{"compound": "PtIn8O8", "space_group": "Fm-3m, No. 225", "system": "hole transport", "method": "HSE06 + spin-orbit coupling", "S (600 K, doping 1e+18 cm⁻³) [μV/K]": 798, "S (600 K, doping 1e+19 cm⁻³) [μV/K]": 600, "S (600 K, doping 1e+20 cm⁻³) [μV/K]": 401, "S (600 K, doping 1e+21 cm⁻³) [μV/K]": 198}
{"compound": "ZnSnP2 (zinc tin phosphide)", "space_group": "P-4m2, No. 115", "system": "hole transport", "method": "r2SCAN + spin-orbit coupling", "remark": "The undoped crystal's own electrons and holes change the coefficient by 10 μV/K or more up to 10¹⁸ per cm³ at 900 K, and the second set's often at heavier doping and lower temperature too. Those values hang on the gap, and on giving electrons and holes the same relaxation time. r2SCAN usually makes a gap too narrow. HSE06 gives these bands a gap of 1.27 eV", "S (600 K, doping 1e+18 cm⁻³) [μV/K]": 611, "S (600 K, doping 1e+19 cm⁻³) [μV/K]": 415, "S (600 K, doping 1e+20 cm⁻³) [μV/K]": 229, "S (600 K, doping 1e+21 cm⁻³) [μV/K]": 83}
{"compound": "ZnTiO3 (zinc metatitanate)", "space_group": "R-3c, No. 167", "system": "hole transport", "method": "r2SCAN + spin-orbit coupling", "S (600 K, doping 1e+18 cm⁻³) [μV/K]": 794, "S (600 K, doping 1e+19 cm⁻³) [μV/K]": 596, "S (600 K, doping 1e+20 cm⁻³) [μV/K]": 400, "S (600 K, doping 1e+21 cm⁻³) [μV/K]": 217}
{"compound": "ZnInAlSe4", "space_group": "I-4", "system": "electrons", "method": "HSE06 + spin-orbit coupling", "S (600 K, doping 1e+18 cm⁻³) [μV/K]": -373, "S (600 K, doping 1e+19 cm⁻³) [μV/K]": -188, "S (600 K, doping 1e+20 cm⁻³) [μV/K]": -69}
{"compound": "ordered In1.5Ga0.5O3", "space_group": "Ia-3, No. 206", "system": "negative charge carriers (e⁻)", "method": "HSE06 + spin-orbit coupling", "S (600 K, doping 1e+18 cm⁻³) [μV/K]": -394, "S (600 K, doping 1e+19 cm⁻³) [μV/K]": -205, "S (600 K, doping 1e+20 cm⁻³) [μV/K]": -66}
{"compound": "fluorite calcium fluoride", "system": "hole transport", "method": "r2SCAN + spin-orbit coupling", "S (600 K, doping 1e+18 cm⁻³) [μV/K]": 852, "S (600 K, doping 1e+19 cm⁻³) [μV/K]": 654, "S (600 K, doping 1e+20 cm⁻³) [μV/K]": 456, "S (600 K, doping 1e+21 cm⁻³) [μV/K]": 263}
{"compound": "Ba9Ge4O", "space_group": "I4/m, No. 87", "system": "hole transport", "method": "HSE06 + spin-orbit coupling", "S (600 K, doping 1e+18 cm⁻³) [μV/K]": -146, "S (600 K, doping 1e+19 cm⁻³) [μV/K]": 409, "S (600 K, doping 1e+20 cm⁻³) [μV/K]": 303, "S (600 K, doping 1e+21 cm⁻³) [μV/K]": 122}
{"compound": "MgZnTe2", "space_group": "P3m1", "system": "electrons", "method": "HSE06 + spin-orbit coupling", "S (600 K, doping 1e+18 cm⁻³) [μV/K]": -344, "S (600 K, doping 1e+19 cm⁻³) [μV/K]": -162, "S (600 K, doping 1e+20 cm⁻³) [μV/K]": -56}